Computed values

free-standing (110) slab of monoclinic (P21/c) HfO2 with 8 cation layers, 5 H2O adsorbed on each surface per 38 Å² cell; r2SCAN+rVV10 (remark: not checked against measurements; some molecules are loosely bound and turn easily; sensitive to the arrangement of H); absolute value of the vacuum-level discontinuity across the film 0.01 eV; ionization potential change ΔI compared with the bare slab (bulk valence band top to vacuum level, both faces averaged) 0.51 eV